| compound | case | functional | remark | result |
|---|---|---|---|---|
| polar o-ZrO2 co-doped on the cation sublattice with Mg (6.25%) and W (6.25%) | zero pressure, single Zr28Mg2W2O64 SQS realization, uniform (no nucleation or domain walls) switching via Pbcm with through-plane O displacement past the cations | HSE06 on r2SCAN+rVV10 geometries | - | computed electronic band gap (at the transition state) 3.94 eV |
| rutile cell of 16 TiO2 formula units in which 1 In and 1 P occupy Ti sites | stress-free Cm structure, most stable atomic arrangement found | DD-PBE0 on r2SCAN+rVV10 geometries | not checked against measurements | computed electronic band gap 3.09 eV |